crystal, system, functional, remark, result
β-SiC, "Sb_Si center, in the q = +1 charge state", r²SCAN, -, diagonal element of the isotropic on-site force-constant matrix of Sb 29.6 eV/Å²
"aminated monoclinic HfO2(001), with 3.8 bridging NH2 and 3.8 bridging OH per nm²", "reaction N-H* + HfCl4 → N-HfCl3* + HCl (first ligand exchange), 1.06 nm² surface cell", RPBE//r2SCAN+rVV10, not checked against measurements, "adsorption energy before reaction (negative if bound) -0.30 eV; reaction energy at the most stable site found, from separated reactants to separated products 0.60 eV"
fully strained (unrelaxed in-plane) epitaxial V layer on Pt(100), -, r2SCAN+rVV10, this method missed its lab check on wetting, "formation energy per atom of monolayer 1 relative to the unstrained bulk metal (negative = wetting) -0.56 eV; energy cost per atom of growing monolayer 2 from strain-free bulk metal -0.04 eV; energy cost per atom of growing monolayer 3 from strain-free bulk metal 0.19 eV; γ(1 ML/substrate) − γ(bare substrate), with μ_metal = E_bulk -1.16 J/m^2; average energy per atom to desorb the whole first monolayer as free atoms 5.47 eV"
gaseous GaMe3(NH3), name: amminetrimethylgallium, CCSD(T)//ωB97X-D3(BJ), not checked against measurements, vertical ionization energy 8.92 eV; adiabatic ionization energy 7.88 eV
SiCl3I on Co/Si-terminated CoSi(100), -, optB88-vdW//rev-vdW-DF2, the same calculation in rev-vdW-DF2 missed its lab check, "adsorption energy (negative values indicate binding) -1.08 eV; formation energy relative to HCl(g), SiH4(g), HI(g) and H2(g) -4.17 eV"
clean α-Al2O3(0001) slab, "Zn atom (in CH3Zn; bonded to C, and to 2 O of the surface) of reacted ZnMe2 (split into CH3Zn (on O) and CH3 (on Al)), surface coverage 0.73 nm⁻²", r2SCAN ΔSCF on r2SCAN+rVV10 geometries, not checked against measurements; other products may be lower, core-level Zn 2p3/2 binding-energy shift (relative to Zn bonded to 2 C in gaseous ZnMe2) -2.23 eV; initial-state part of the Zn 2p3/2 shift (relative to Zn bonded to 2 C in gaseous ZnMe2) -1.38 eV; final-state (screening) part of the Zn 2p3/2 shift (relative to Zn bonded to 2 C in gaseous ZnMe2) -0.85 eV
ZnMe2 adsorbed on bare RuAl(110), "molecular adsorbate, areal density 1.00 nm⁻²", vdW-DF2, "the same calculation in r2SCAN+rVV10 missed its lab check; at best metastable, as a reacted form is lower in r2SCAN+rVV10", E_ads (negative for stable adsorption) -0.68 eV
CH2C(CH2)N(a) → CH2C(CH)N(a) + H(a) on the Al-terminated (001) face of θ-CuAl2, -, harmonic transition-state theory on r2SCAN+rVV10//rev-vdW-DF2, the same calculation in rev-vdW-DF2 missed its lab check on barriers; the surface itself rearranges, log10 of the forward rate constant in s⁻¹ at 200 °C -6.9; log10 of the forward rate constant in s⁻¹ at 300 °C -3.4; log10 of the forward rate constant in s⁻¹ at 400 °C -0.9; base-10 logarithm of the per-site reverse rate constant in s⁻¹ at 300 °C and unit coverages 5.9
the reaction Ti(N(CH3)2)3(Cp)* + H* → Ti(N(CH3)2)3* + CpH* on Al-terminated Al3Ti(110), -, rev-vdW-DF2, "this method missed its lab check; only an estimate, as no saddle converged", ΔE‡ from the separately adsorbed reactants 1.80 eV
InAs (F-43m) at a substitutional Si doping level of 2.8×10²⁰ cm⁻³ (As-site dopant fraction x = 1.56%), "neutral dopants in a periodic supercell, lattice constants fixed at the undoped r2SCAN+rVV10 values, without SOC", r²SCAN, not checked against measurements, "Fermi level penetration into the valence band (rigid bands of the pure host, same hole density) 0.115 eV; rigid-band DOS at E_F of the host at the same p-type carrier concentration 3.7e+21 per eV per cm³"
reaction Mo(N(CH3)2)4* → Mo(N(CH3)2)3* + N(CH3)2* on Mo(110) precovered with 4.6 O per nm², surface cell area 1.75 nm², harmonic transition-state theory on RPBE//rev-vdW-DF2, "the barrier may be too high, as the path starts above the reactants' lowest state; the saddle has no imaginary mode on a rigid slab; may be too fast, as any rise to the separated fragments isn't counted", "log10 of the forward rate constant in s⁻¹ at 200 °C 7.7; log10 of the forward rate constant in s⁻¹ at 300 °C 8.6; log10 of the forward rate constant in s⁻¹ at 400 °C 9.1; log10(s_r) at 300 °C, with s_r the reactive sticking coefficient without blocking by the layer -13.9"
gaseous SbHCl2, name: dichlorohydridoantimony, ωB97M-V//ωB97X-D3(BJ), -, E(cation//rearranged cation) − E(cation//neutral) -1.09 eV; change in anion energy upon geometry optimization from the neutral structure -1.62 eV